DFT results

When IrRhAl2 (Fm-3m) is calculated with PBEsol+SOC, the density of states N(E) averaged over approximately E_F ± 0.2 eV is 0.338 states/eV per atom.

We ran PBEsol on TiCuCoAl (F-43m) and found that its density of states N(E) averaged over approximately E_F ± 0.2 eV is 0.882 states/eV per atom, its average v_F is 2.483 10⁵ m/s, its G_Hill is 68.95 GPa, its E_VRH is 182.6 GPa, its C11 is 224.5 GPa and its C12 is 147.8 GPa.

We ran LDA on Co2TiSi2 (I4/mmm) and found that its density of states N(E) averaged over approximately E_F ± 0.2 eV is 0.533 states/eV per atom.

We ran LDA on BaRhCu2 (R-3m) and found that its density of states N(E) averaged over approximately E_F ± 0.2 eV is 0.510 states/eV per atom and its average v_F is 4.695 10⁵ m/s.